According to PBEsol ΔSCF on r2SCAN geometries, a complex of antisite P on the In sublattice and Be incorporated on the In sublattice in zinc-blende InP (charge -1, atom: P with 3 In at 2.49 to 2.51 Å and 1 P at 2.85 Å, 2.9 Å from the defect) (remark: such values missed their lab check, which had only other elements; one k-point can split like atoms by about 0.3 eV) has a P 2p core-level binding energy shift from the defect-free crystal of -0.87 eV.